At the DFT-r2SCAN level, Cr3WB4 [Pc] shows an average bond length from Cr to its 7 closest atoms of 2.219 angstrom and an average bond length from W to its 7 closest atoms of 2.257 angstrom.